DFT results

formula & system & method & remark & distance from Cl to the nearest host atom [Å] & coordination number of Cl \\
\hline
an extra Cl atom in amorphous Ti42C17N41 & mean over cells, at the most stable site & r2SCAN & a most stable site has a host atom moved to another place, and a lower one may have been missed; a learned potential made the glass & 2.44 & 4.3 \\